DFT results

formula, symmetry, case, theory, remark, E_surf [J/m^2]
(11-20)-oriented CaSnTeO6 surface, P312, 10.6 Å film, hybrid DFT (HSE06), -, 1.4
TaMoN, R3m, "(11-20) surface, 4.4 Å film", hybrid DFT (HSE06), doubtful: it includes the strain energy of another functional's geometry, 2.7
(110)-oriented HfNb2CN2 surface, I4mm, 11.1 Å film, HISS, doubtful: it includes the strain energy of another functional's geometry, 1.6
(010)-oriented FrLi2As surface, Pmmn, 14.1 Å film, TM, doubtful: it includes the strain energy of another functional's geometry, 0.4
Cu3Si2, R-3m, "(0001) surface, 9.8 Å film", r²SCAN+D4, -, 2.1
(100)-oriented YZnGa3 surface, I4mm, 8.3 Å film, PET-OMAD-S (machine-learned potential), -, 0.8
(100)-oriented BeZnS2 surface, Pna21, 9.3 Å film, HISS, doubtful: it includes the strain energy of another functional's geometry, 0.5
BaAg2In2, P4/nmm, "(100) surface, 7.2 Å film", hybrid DFT (HSE06), doubtful: it includes the strain energy of another functional's geometry, 0.6